Q: What does rev-vdW-DF2 give for the band of the symmetric C-H stretch of CH3 bonded to Al (2 modes per cell) at the reacting site after the step Hf-O-H* + AlMe3 → Hf-O-AlMe2* + CH4 (earlier: HfCl4 binds at O-H and loses Cl as HCl, then H2O replaces the grafted group's Cl with OH, releasing HCl (three times)) on α-cristobalite SiO2(101) with 4.9 single silanols per nm² (1.6 nm² cell) (remark: such values missed their lab check in r2SCAN+rVV10; the product may have lower forms)?
A: The harmonic vibrational frequency (intensity-weighted average) is 2913 cm-1.